Calculated properties

formula, symmetry, case, functional, electron band mass [m_0], expt.
trigonal Zn6Te5S, No. 157, -, r2SCAN meta-GGA, 0.15, -
hexagonal zinc telluride (ZnTe), No. 186, -0.75% uniaxial strain along [11-20], GGA-PBEsol, 0.09, "unstrained ZnTe (phase not stated): electron mass 0.122 m_e (3.5 K, cyclotron resonance)"
Y2TaNbO8, C2, +1.5% uniaxial strain along [001], GGA-PBEsol, 3.35, -
monoclinic Mg3CdZn4O8, No. 6, +3% shear strain between [001] and [010], GGA-PBE, 0.22, -